First-principles data

r2SCAN+rVV10 run on Cl-terminated Ge(001)-(2×1), reaction GeH4(g) + Cl* → H* + GeH3Cl(g) (exchange with a surface group; the two bonds swap partners) at a surface Sn atom next to Ge, 2.56 nm² simulation cell finished: R(H-Sn) in the transition-state geometry, new bond = 1.83 Å, R(Ge-Cl) in the transition-state geometry, new bond = 2.59 Å, TS bond length of the H–Ge bond that is cleaved = 1.85 Å, TS bond length of the Sn–Cl bond that is cleaved = 2.65 Å, lower-bound estimate of the transition structure's imaginary frequency = 325 cm^-1